HSE06-D3(BJ) run on OH-terminated amorphous SiO₂ (4.1 OH nm⁻²), band of the Si-O stretch of OH bonded to Hf and Si (one mode per cell) at the reacting site before the step (O)2HfCl2* + H2O → (O)2HfCl(OH)* + HCl (earlier: HfCl4 binds at O-H and loses Cl as HCl, then the grafted group loses Cl as HCl to another O-H), 1.5 nm² cell (remark: one small patch, and a learned potential made the glass) finished: average length of the bonds undergoing the stretching vibration = 1.675 Å